First-principles data

compound, symmetry, theory, result
CuAl2-type Mo2B, -, revTPSS, electronic density of states near the Fermi level (within about 0.2 eV) 0.703 states/eV per atom
YAlBN3, P3m1, GGA-PBEsol, harmonic mean of the directional hole effective masses 0.886 mₑ